NbCo$_4$Cu [F$\bar{4}$3m], neutral $\mathrm{V_{Cu}}$, cell size N$_{atoms}$ = 24 by r2SCAN → DOS near E$_F$ (about ±0.4 eV) 0.959 states/eV per atom, DOS spin polarization near E$_F$ -50.61 %, largest single-site spin moment (m$_{max}$) 1.698 μ_B
Pd13Ni2 [P-1], neutral Pd vacancy (site 4 of 7), 30-atom cell by r²SCAN+rVV10 → DOS near E$_F$ (about ±0.4 eV) 1.128 states/eV per atom, DOS spin polarization near E$_F$ -36.25 %, net spin magnetization integrated over the cell 12.98 μ_B, largest single-site spin moment (m$_{max}$) 1.267 μ_B
Si$_4$CGe$_3$ [P$\bar{4}$m2] by GFN1-xTB (tight binding) → DOS near E$_F$ (about ±0.4 eV) 0.081 states/eV per atom
Ca3Au4Zn7 [P-1], neutral Zn-on-Au antisite (5-fold site), 28-atom cell by HSE06 → DOS near E$_F$ (about ±0.4 eV) 0.350 states/eV per atom